At the binary-encounter-Bethe (BEB) theory on G0W0 levels//ωB97X-D3(BJ) level, gaseous ZnCl(NH2) (name: amidochlorozinc) (remark: not checked against measurements) shows a total EI cross section (70 eV) of 8.94 Å², a total EI cross section (100 eV) of 8.88 Å², a total EI cross section (200 eV) of 7.48 Å², a total EI cross section (500 eV) of 4.77 Å² and a total EI cross section (1000 eV) of 3.03 Å². According to binary-encounter-Bethe (BEB) theory on G0W0 levels//ωB97X-D3(BJ), gaseous BMe3(NHMe2) (name: (dimethylamine)trimethylboron) (remark: not checked against measurements) has a total EI cross section (70 eV) of 21.3 Å², a total EI cross section (100 eV) of 20.5 Å², a total EI cross section (200 eV) of 16.0 Å², a total EI cross section (500 eV) of 9.30 Å² and a total EI cross section (1000 eV) of 5.60 Å². According to binary-encounter-Bethe (BEB) theory on G0W0 levels//ωB97X-D3(BJ), gaseous GeHFCl (name: chlorofluorogermyl radical) (remark: not checked against measurements) has a total EI cross section (70 eV) of 7.94 Å², a total EI cross section (100 eV) of 7.76 Å², a total EI cross section (200 eV) of 6.22 Å², a total EI cross section (500 eV) of 3.68 Å² and a total EI cross section (1000 eV) of 2.24 Å². According to binary-encounter-Bethe (BEB) theory on G0W0 levels//ωB97X-D3(BJ), gaseous SiCl2(SMe) (name: dichloro(methanethiolato)silicon) (remark: not checked against measurements) has a total EI cross section (70 eV) of 17.0 Å², a total EI cross section (100 eV) of 16.0 Å², a total EI cross section (200 eV) of 12.1 Å², a total EI cross section (500 eV) of 6.84 Å² and a total EI cross section (1000 eV) of 4.08 Å².